First-principles data

cubic intermetallic Cr2Pt (space group Fd-3m, No. 227) by optPBE-vdW -> formation energy per atom -0.06 eV atom⁻¹